{"formula": "ZrCl4 + SiH2Cl2 → Zr(SiHCl2)Cl3 + HCl (silylation, gas phase)", "xc": "ωB97M-V//ωB97X-D3(BJ)", "Eckart tunneling factor at the highest transition state (100 °C)": 1.1, "Eckart tunneling factor at the highest transition state (200 °C)": 1.1, "Eckart tunneling factor at the highest transition state (300 °C)": 1, "Eckart tunneling factor at the highest transition state (400 °C)": 1}
{"formula": "vapor-phase conversion of SiF4 and CH3 into SiF3 and CH3F by an abstraction mechanism", "xc": "ωB97M-V//ωB97X-D3(BJ)", "Eckart tunneling factor at the highest transition state (100 °C)": 1.9, "Eckart tunneling factor at the highest transition state (200 °C)": 1.5, "Eckart tunneling factor at the highest transition state (300 °C)": 1.3, "Eckart tunneling factor at the highest transition state (400 °C)": 1.2}
{"formula": "gas-phase reaction CH3CH2SH + Si(OH)(OSiH3)3 → H2O + Si(OSiH3)3(SCH2CH3)", "case": "second reactant: a molecular model of a lone silanol; surface modeled: silica", "xc": "ωB97M-V//ωB97X-D3(BJ)", "Eckart tunneling factor at the highest transition state (100 °C)": 1.4, "Eckart tunneling factor at the highest transition state (200 °C)": 1.2, "Eckart tunneling factor at the highest transition state (300 °C)": 1.1, "Eckart tunneling factor at the highest transition state (400 °C)": 1.1}
{"formula": "gas-phase reaction MoO2Br2 + cyclo[OSiH2OSiH2] → MoO2(OSiH2OSiH2Br)Br", "case": "second reactant: a molecular model of a siloxane ring of two Si; surface modeled: silica", "xc": "ωB97M-V//ωB97X-D3(BJ)", "Eckart tunneling factor at the highest transition state (100 °C)": 1, "Eckart tunneling factor at the highest transition state (200 °C)": 1, "Eckart tunneling factor at the highest transition state (300 °C)": 1, "Eckart tunneling factor at the highest transition state (400 °C)": 1}
{"formula": "ligand redistribution SiBr4(g) + BH3(g) → SiHBr3(g) + BH2Br(g)", "xc": "ωB97M-V//ωB97X-D3(BJ)", "Eckart tunneling factor at the highest transition state (100 °C)": 1, "Eckart tunneling factor at the highest transition state (200 °C)": 1, "Eckart tunneling factor at the highest transition state (300 °C)": 1, "Eckart tunneling factor at the highest transition state (400 °C)": 1}
{"formula": "the gas-phase protolysis SiCl(CH3)3 + CH3OH → SiCl(CH3)2(OCH3) + CH4", "xc": "ωB97M-V//ωB97X-D3(BJ)", "Eckart tunneling factor at the highest transition state (100 °C)": 2.3, "Eckart tunneling factor at the highest transition state (200 °C)": 1.6, "Eckart tunneling factor at the highest transition state (300 °C)": 1.4, "Eckart tunneling factor at the highest transition state (400 °C)": 1.3}
{"formula": "insertion channel of the gas-phase SiF2 + RhCl(CO)2 reaction leading to Rh(SiClF2)(CO)2", "xc": "ωB97M-V//ωB97X-D3(BJ)", "Eckart tunneling factor at the highest transition state (100 °C)": 1, "Eckart tunneling factor at the highest transition state (200 °C)": 1, "Eckart tunneling factor at the highest transition state (300 °C)": 1, "Eckart tunneling factor at the highest transition state (400 °C)": 1}
{"formula": "the gas-phase reaction HF + cyclo[CH2SiH2CH2SiH2] → CH3SiH2CH2SiH2F", "case": "second reactant: a molecular model of a carbosilane ring of two Si; surface modeled: a low-k organosilicate", "xc": "ωB97M-V//ωB97X-D3(BJ)", "Eckart tunneling factor at the highest transition state (100 °C)": 1.9, "Eckart tunneling factor at the highest transition state (200 °C)": 1.5, "Eckart tunneling factor at the highest transition state (300 °C)": 1.3, "Eckart tunneling factor at the highest transition state (400 °C)": 1.2}